CuLaS2 (P2_1/c), V_{Cu}, growth conditions most conducive to defect formation
functional: r2SCAN with HSE06 band edges
remark: further charges may be stable
formation energy with Fermi level in mid gap: -0.27 eV

Mo2O8Zr (C2/c), (110) facet, O-terminated, with a half-occupied layer of Mo, O, O, 2 O and MoO beneath, from the bulk band edges
functional: r²SCAN
ionization potential: 9.86 eV

chalcopyrite N2SnZn, N_{i}
functional: HSE06
remark: further charges may be stable
transition level above valence band (+2/+1): 0.66 eV
transition level below conduction band (+2/+1): 0.51 eV

Al5C3N (P6_3/mmc), V_{Al}, Wyckoff 4f, x = 1/3, y = 2/3, z = 0.05, chemical potentials most favourable to this defect
functional: r2SCAN with HSE06 band edges
formation energy with Fermi level at valence band top (charge -2): 5.62 eV
formation energy with Fermi level at valence band top (charge -3): 6.99 eV